DFT results

* BN (F-43m), Mg(B)-V(N) complex, charge -1, spin 1/2, about Cs symmetry, nucleus: B with 4 N at 1.54 to 1.57 Å, 2.45 Å from the atom with the most spin, mean of 2 alike: HSE ¹¹B nuclear quadrupole coupling eQV_zz/h -0.21 MHz, electric field gradient asymmetry parameter 0.52, Voronoi atomic spin population ρ 0.019 electrons, s-orbital spin population in the atom's PAW sphere 0.004 electrons, p-orbital spin population in the atom's PAW sphere 0.011 electrons